Simulation summary

- Ba$_2$Pt$_3$CuZn$_4$ (space group P$\bar{4}$m2): DFT (r2SCAN) field gradient Vzz (Ba) 2.70 ×10²¹ V/m², field gradient's asymmetry (Ba) 0.47, quadrupole coupling size (Ba) 15.4 MHz, highest NQR line (Ba) 7.98 MHz, field gradient Vzz (Cu) 5.54 ×10²¹ V/m², field gradient's asymmetry (Cu) 0.00
- KCrF$_4$ (space group Cmcm): r²SCAN+U mean spins with what they induce (Cr) 3 μB
- SrCaMgF$_6$ (space group P$\bar{3}$1c): DFT (r2SCAN) field gradient Vzz (Sr) 0.08 ×10²¹ V/m², field gradient's asymmetry (Sr) 0.00, quadrupole coupling size (Sr) 0.588 MHz, highest NQR line (Sr) 0.098 MHz, field gradient Vzz (Ca) 2.83 ×10²¹ V/m², field gradient's asymmetry (Ca) 0.00
- BaVSeS$_2$ (space group Amm2): DFT (r2SCAN) electrons per atom (filled shells, S 3p) 4.8, band centre from the Fermi level (filled shells, S 3p) -2.86 eV